DFT results

1. V₃SnO₈ [P1, #1]: SOGGA largest spin moment on one atom 1.147 μB
2. K3MnH5 [I4/mcm]: LDA (remark: not the ground state) largest spin moment on one atom 4.620 μB
3. double perovskite Sr₂CoOsO₆ [I4/m, #87], (100) facet, slab thickness = 5.5 Å: r2SCAN+rVV10 largest spin moment on one atom 2.659 μB
4. TiVCoAl [F4̄3m, #216], (110) facet, slab thickness = 4.2 Å: r2SCAN+rVV10 largest spin moment on one atom 2.466 μB
5. Li₃CeSb₂ [P3̄m1, #164], (101̄0) facet, slab thickness = 3.9 Å: PBEsol+SOC largest spin moment on one atom 0.644 μB, largest orbital moment on one atom, in size 0.883 μB
6. MoO₂Cl₂ [Cc, #9], neutral Mo self-interstitial (Moᵢ), 30 atoms per supercell: r2SCAN (remark: doubtful: the result may have an error that comes from the set-up or the analysis) largest spin moment on one atom 1.918 μB
7. Rb₃NiO₂, film, in (100) orientation,, with a thickness of about 9 Å: PBEsol largest spin moment on one atom 0.854 μB
8. Mn₂SCl₂ [C2/m, #12]: r2SCAN largest spin moment on one atom 4.464 μB